| formula | symmetry | system | method | result |
|---|---|---|---|---|
| ZrSe | P63/mmc, hexagonal | - | DFT-PBEsol | near-Fermi-level density of states (DOS, window half-width ≈ 0.2 eV) 0.360 states/eV per atom; mean Fermi velocity ⟨vF⟩ 3.795 10⁵ m/s; G_VRH 80.92 GPa; isotropic Young's modulus in the Voigt–Reuss–Hill (VRH) scheme 201.2 GPa; elastic modulus C11 184.2 GPa; elastic modulus C12 91.37 GPa |
| Y2Fe2In | Cmmm, orthorhombic | +0.8% biaxial strain in the (010) plane | r²SCAN+rVV10 | near-Fermi-level density of states (DOS, window half-width ≈ 0.2 eV) 0.792 states/eV per atom; strain-induced change in total energy 1.198 meV atom⁻¹; average of the two in-plane principal stresses (tension taken as positive) 1.174 GPa |